SbSiTe3 (R-3), (0001) surface by DD-RSH-CAM, as a correction to r2SCAN+rVV10 → DD-RSH-CAM electron affinity 3.93 eV, ionisation energy of the most stable surface (DD-RSH-CAM) 4.64 eV
HgCd3Se4 (P-4m2) by DFT (PBEsol) → mean specific surface energy of the Wulff polyhedron 0.257 J/m², particle flatness (Wulff model) 1.74, equilibrium crystal shape (ECS) elongation 1, particle sphericity from the Wulff construction 0.85, E_f of a 5 nm nanoparticle -0.414 eV/atom
CsTl2BS3 (P2_1/m) by r2SCAN+rVV10 → net magnetization 0.00 Bohr magnetons per atom
CuTl2As (R3m) by DFT (r2SCAN) → elastic shear modulus 12 GPa, Young modulus 30 GPa
Ta2Nb3C4P (R-3m), no spin by DFT (r2SCAN) → volume per atom 12.2 A^3/atom
Hf5ZrN5 (C2/m), neutral v_N center by DFT (r2SCAN) → E_f(V_X) for the most electronegative element X 3.69 eV, total magnetic moment difference (cell with one vacancy minus perfect cell) 0.00 μB
Al12Pb(211) (I4/mmm) by DFT (r2SCAN) → E_surf 0.82 J/m²
La2Ni4ZnSb3 (P-4m2) by DFT (r2SCAN) → density ρ 8.10 g/cm³, ΔE vs. competing phases 19 meV atom⁻¹, E_coh per atom 4.25 eV/atom, density of states at the Fermi level 0.51 per eV per atom
CaBi2O4 (C2/c) by the study of doping limits (r2SCAN, against HSE06's band edges) → n-type Fermi-level pinning position below the conduction band edge 0.77 eV, Fermi-level limit for hole doping, measured upward from the top of the valence band 1.42 eV
orthorhombic Sr2Si by hybrid DFT (HSE06) → theoretical minimum direct energy gap 0.82 eV, theoretical E_g^SOC 0.82 eV, density ρ 3.37 g/cm³, ΔE vs. competing phases -28 meV atom⁻¹
Pd4Si(010) (Cmmm) by DFT (r2SCAN) → workfunction 4.80 eV
Ca3GaN3 (P2_1/c) by DFT (r2SCAN) → bulk modulus 101 GPa